First-principles data

r²SCAN run on LiYF₄ [I4₁/a] finished: Vzz at the Li nucleus = 0.111 ×10²¹ V/m², quadrupole asymmetry parameter for lithium = 0.00, magnitude of the Li quadrupole coupling constant = 0.108 MHz, maximum lithium nuclear quadrupole resonance (NQR) frequency = 0.054 MHz, Vzz at the Y nucleus = -3.01 ×10²¹ V/m², quadrupole asymmetry parameter for yttrium = 0.00
r²SCAN run on Tb2Hf2O5S2 [I4/mmm] finished: ΔHf = -3.42 eV per atom
r2SCAN+rVV10 run on AgAsS₃ [Pnma] finished: Vzz at the Ag nucleus = -16.6 ×10²¹ V/m², quadrupole asymmetry parameter for silver = 0.74, Vzz at the As nucleus = -20.9 ×10²¹ V/m², quadrupole asymmetry parameter for arsenic = 0.25, magnitude of the As quadrupole coupling constant = 157 MHz, maximum arsenic nuclear quadrupole resonance (NQR) frequency = 79.5 MHz
r²SCAN run on Mg₃Ag₃Sn [P6₃/m] finished: unscreened Drude plasma frequency ħω_p = 5.04 eV, unscreened plasma energy (minimum over polarisation directions) = 4.93 eV, first (lowest) plasmon energy = 10.45 eV, quasi-static Q_LSPR (−ε1/ε2) at 633 nm = 0.80, solar absorptance at zero transmittance = 25 %, T_vis of a 10 nm film = 16 %